Q: What does r2SCAN give for double perovskite Cs2NaScF6?
A: The cell volume per atom is 17.1 Å³ per atom.

Task: estimate the r2SCAN result for zinc-blende Sn0.5Ge0.5.
Answer: magnetization M 0.00 μ_B/atom

Task: estimate the r2SCAN result for Er3Ni2Ga4 in P-6, no. 174.
Answer: ΔHf -0.71 eV/atom

Q: What does HSE06 give for RbTlO2 in R-3m?
A: The theoretical Eg (direct) is 2.17 eV.

Q: What does r2SCAN give for the (31-1) surface of Sr4Ti5Si4O22 in C2/m?
A: The surface energy per unit area is 1.20 J/m^2.

Q: What does r2SCAN give for Nb5Se2 in I4/mmm?
A: The cell volume per atom is 19.4 Å³ per atom.

Q: What does r2SCAN+U+rVV10 give for Li3As in P63/mmc?
A: The r2SCAN+U Boltzmann-transport lattice thermal conductivity κl along the highest-κ direction at 300 K is 3.53 W m⁻¹ K⁻¹.

Task: estimate the r2SCAN with independent particles and HSE06's gap, at long wavelengths result for cubic BZO in Pm-3m, no. 221 (gap: HSE06, wavelength: 589, thickness: 500).
Answer: static refractive index in the independent-particle approximation 2.03 and independent-particle birefringence Δn in the long-wavelength limit 0.000

Task: estimate the r2SCAN result for thorium monoselenide in Fm-3m, no. 225.
Answer: crystallographic density Dx 9.84 g/cm^3, E_compound − E_competing phases 8 meV atom⁻¹, cohesive energy per atom 5.95 eV/atom and DOS at the Fermi level 0.72 per eV per atom
Experimentally, it has a density of 10.2 g/cm³ (NaCl type, X-ray density, X-ray diffraction).

Task: estimate the HSE06 result for PtGeSe in Pca21, no. 29.
Answer: κ_lat (a axis, 300 K, HSE06 BTE) 18.69 W m⁻¹ K⁻¹, BTE-calculated LTC along the b axis at 300 K using HSE06 15.39 W m⁻¹ K⁻¹, HSE06 lattice thermal conductivity κ_lat in the c direction at 300 K from the phonon Boltzmann equation 20.27 W m⁻¹ K⁻¹, phonon mean free path at 50% cumulative lattice thermal conductivity at 300 K (BTE, HSE06) 140.4 nm, isotropic average of κl at 300 K in the absence of isotopic disorder (HSE06 Boltzmann transport calculation) 18.71 W m⁻¹ K⁻¹ and four-phonon scattering fraction for heat-carrying phonons at 300 K (BTE, HSE06) 1.9 %

Task: estimate the the Boltzmann equation for a metal (r2SCAN, scaled by Ziman's formula, with PBEsol's spin-orbit correction) result for SrAuGa in Imm2, no. 44.
Answer: electrical resistivity due to phonon scattering at 77 K in the Ziman approximation, using r2SCAN with any correction for spin-orbit interaction 9.76 micro-ohm cm

Task: estimate the G0W0@r2SCAN result for Ta2Ge in I4/mcm.
Answer: inelastic lifetime τ of 2 eV electrons in the G0W0 approximation 6.8 fs, single-shot GW inelastic MFP of excited electrons at 2 eV 3.6 nm, single-shot GW inelastic MFP of excited electrons at 5 eV 0.6 nm, G0W0 hole lifetime at 2 eV 7.6 fs and hot-hole inelastic mean free path λh at 2 eV from one-shot GW 2.3 nm

Task: estimate the derived from first-order quasi-harmonic phonons in HSE06 (with r2SCAN's k-mesh correction) result for Y3InO6 in R-3, no. 148.
Answer: relaxation strength for thermoelastic damping at 300 K from HSE06 7.33 parts per thousand

Task: estimate the r2SCAN result for ZrGa in I41/amd, no. 141.
Answer: magnetization M 0.00 μ_B/atom

Q: What does HSE06 give for Zn2InSbO6 in R3, no. 146?
A: The theoretical band gap is 3.15 eV.

Q: What does r2SCAN give for Ga2AlP3 in I-4m2?
A: The cell volume per atom is 20.4 Å³ per atom.

Q: What does Eliashberg theory (on r2SCAN's linear response, with PBEsol's spin-orbit correction) give for Sn3Te4 in R-3m, no. 166?
A: The Sommerfeld coefficient γ (r2SCAN, SOC-corrected where applicable) is 17.19 mJ/(mol K²), the Tc (anisotropic Eliashberg, r2SCAN, any SOC correction included) is 3.3 K, the λep is 0.86, the Tc from the isotropic Eliashberg equations using r2SCAN with any SOC correction applied is 3.1 K, the r2SCAN Fermi-surface spread of the superconducting gap Δk, including any spin-orbit correction is 37 % and the clean-limit λL (r2SCAN, SOC-corrected where applicable) is 96 nm.

Q: What does r2SCAN give for Zn2(PO4)(OH) in P-1?
A: The magnetization M is 0.00 μ_B/atom.

Task: estimate the PBEsol result for HfFeCo4 in F-43m, no. 216.
Answer: intrinsic (phonon-limited) resistivity along the easy transport direction at 300 K 26.62 micro-ohm cm, average transport spin polarization P (phonon scattering only) 77 %, unsigned mean current spin polarisation with phonon scattering alone 77 % and largest phonon-limited transport spin polarisation along any direction 77 %

Q: What does r2SCAN give for Cu2ZnSiSeS3 in Cm?
A: The high-frequency dielectric constant ε∞ (r2SCAN) is 7.11.

Q: What does r2SCAN give for purple plague (AuAl2)?
A: The intraband plasma energy at the r2SCAN level is 7.72 eV, the electrical resistivity of a square nanowire 8 nm wide at 300 K (r2SCAN) is 17.5 micro-ohm cm, the r2SCAN electron-phonon resistivity at 77 K in the Ziman approximation is 0.75 micro-ohm cm, the Drude transport lifetime τtr at T = 300 K is 13.7 fs, the phonon-limited temperature coefficient of resistivity α (r2SCAN, 300 K) is 0.388 % per K and the resistivity anisotropy ρ_max/ρ_min (r2SCAN) is 1.00.

Q: What does r2SCAN+rVV10 give for MgGa2SiN4 in Pmn21, no. 31 (remark: without LO-TO splitting)?
A: The highest optical phonon frequency at Γ is 857 cm⁻¹.

Task: estimate the DD-r2SCANH with spin-orbit coupling result for La3In5O12 in Ia-3d, no. 230.
Answer: theoretical band gap 4.64 eV

Q: What does r2SCAN give for a TiVB2(111) slab in Amm2, no. 38?
A: The surface energy per unit area is 3.22 J/m^2.